Simulation summary

oxygen vacancy (V_O) in the vicinity of the Al2O3/Al0.25Ga0.75N(0001) interface, 0.8 Å into the amorphous Al2O3 from interface 1, the Ga face, (0001), of Al0.25Ga0.75N against Al2O3 / r2SCAN meta-GGA (remark: one site in one model; a metastable level in HSE06; the same calculation in HSE06 missed its lab check) / transition level above valence band of Al0.25Ga0.75N (+1/0): 1.74 eV
a Si dangling bond (backed by three N) near the interface of Si3N4 on the polar faces of Al0.25Ga0.75N, 1.0 Å into the amorphous Si3N4 from interface 2, the N face, (000-1), of Al0.25Ga0.75N against Si3N4 / HSE06 hybrid DFT (remark: one site in one model; this method missed its lab check) / transition level above valence band of Al0.25Ga0.75N (+1/0): 3.23 eV / transition level below conduction band of Al0.25Ga0.75N (+1/0): 0.49 eV / transition level above valence band of amorphous Si3N4 (+1/0): 2.70 eV / transition level below conduction band of amorphous Si3N4 (+1/0): 1.75 eV / transition level above valence band of Al0.25Ga0.75N (0/-1): 3.44 eV / transition level below conduction band of Al0.25Ga0.75N (0/-1): 0.28 eV